Calculated properties

Task: estimate the DFT (r2SCAN) result for W$_3$VS$_8$ [P$\bar{6}$m2, no. 187].
Answer: density of electronic states g(E) within roughly 0.4 eV on either side of the Fermi level 0.097 states/eV per atom, spin polarization near E$_F$ -38.81 % and largest single-site spin moment (m$_{max}$) 0.900 μB